{"formula": "model 2 of the a-SiO₂/a-InGaZnO₄ interface with a nearby O vacancy and added F", "case": "6.6 Å into the a-InGaZnO₄ from interface 1", "xc": "DFT-HSE06", "remark": "one site in one model", "M_tot (spin) for charge state +1 [μ_B]": 0.00, "d_min of the F atom (bond to Ga, q = +1) [Å]": 1.972, "IAO atomic charge of F for the defect in charge state +1 [e]": -0.47}
{"formula": "near-interfacial Si-site C in the SiO₂/4H-SiC(1-100) system", "case": "4H-SiC side of interface 1, depth 2.8 Å, site with 4 C neighbors", "xc": "DFT-HSE06", "remark": "one site in one model", "M_tot (spin) for charge state 0 [μ_B]": 0.00, "d(C–C), shortest bond of the C atom, q = 0 [Å]": 1.666, "IAO atomic charge of C for the defect in charge state 0 [e]": 0.09}
{"formula": "a Si dangling bond (backed by three O) with added Br near the interface of SiO2 on Si(001)", "case": "3.1 Å into the amorphous SiO2 from interface 1", "xc": "DFT-HSE06", "remark": "one site in one model", "M_tot (spin) for charge state 0 [μ_B]": 0.00, "d_min of the Br atom (bond to Si, q = 0) [Å]": 2.199, "IAO atomic charge of Br for the defect in charge state 0 [e]": -0.21}
{"formula": "Bi on Se's site in free-standing monolayer 2H-WSe2", "xc": "DFT-HSE06", "remark": "the spin is unsure; such sites, shapes and spins missed their lab check", "overall spin moment when the charge is +1 [μ_B]": 2}